| compound | space group | system | method | remark | calculated band gap [eV] | measured |
|---|---|---|---|---|---|---|
| InSiS3 | P-31m | - | HSE06+D3 | - | 2.34 | - |
| Ca5Se4Te | I4/m | - | r2SCAN0 | - | 3.80 | - |
| HfTi3O8 | Pm | - | r2SCAN50 | - | 8.12 | - |
| Hf3C2N | P-3m1 | +5.4% shear strain between [0001] and [1-100] | MS-B86bl | - | 0.00 | - |
| tetragonal MgBe₂ZnS₄ | P4̄2m | - | r²SCAN | - | 3.68 | - |
| monoclinic Ba₂SrIn₂O₆ | C2/m | - | HSE | - | 3.09 | - |
| tetragonal B₂AsSb | P4̄m2 | +3% shear strain between [100] and [001] | DSH | - | 1.28 | - |
| Pb3Se4 | Pbam | - | GGA-PBEsol | doubtful: it relaxed to a cell whose proportions differ from the given one's by over 8% | 0.00 | - |
| monoclinic InSiTe₂S | C2 | - | TASK | - | 1.19 | - |
| tetragonal CsAgOsO₄ | I4̄ | - | GGA-PBEsol | doubtful: two programs disagree under PBEsol | 0.68 | - |
| zinc-blende indium monophosphide | F4̄3m | +1.6% uniaxial strain along [110] | r2SCAN0 | - | 2.16 | unstrained InP (zincblende, F-43m): band gap = 1.34 eV (300 K, direct) |
| tetragonal LaSc₂Ga₃ | P4/mmm | +0.8% biaxial strain in the (001) plane | rev-vdW-DF2 | - | 0.00 | - |